| Formula | Case | Functional | Remark | Conduction band minimum below the vacuum level [eV] |
|---|---|---|---|---|
| In5GaTe3Se3 | 2D form | LDA | doubtful | 4.53 |